Computed values

amorphous phase of InGaZnO₄, reaction In-O + H2 → In-H + H-O of one molecule with one In-O bond, at one 2.09 Å bond picked for a low transition state, with the attacked In bonded to 5 O, and the leaving O to 1 Zn and 2 In at angles of 93° and 132° to the bond, with the molecule beside it, before it reacts
functional: r2SCAN+rVV10
remark: a learned potential made the glass; other bonds change too
QTAIM charge of the attacked In center: 1.93 e
Bader charge of the leaving oxygen: -1.24 e
atoms-in-molecules (AIM) net charge of the molecule's attacking hydrogen: 0.00 e
net Bader charge on the transferring H: 0.00 e

amorphous In2O3, reaction In-O + NH3 → In-NH2 + H-O of one molecule with one In-O bond, at one 2.15 Å bond picked for a low product, with the attacked In bonded to 6 O, and the leaving O to 4 In at angles of 95°, 103° and 124° to the bond, at the transition state
functional: r2SCAN+rVV10
remark: a learned potential made the glass; other bonds change too; leaves out any barrier to the bond's final parting
QTAIM charge of the attacked In center: 1.91 e
Bader charge of the leaving oxygen: -1.27 e
net atomic charge of the molecule's N from Bader analysis: -1.45 e
net Bader charge on the transferring H: 0.53 e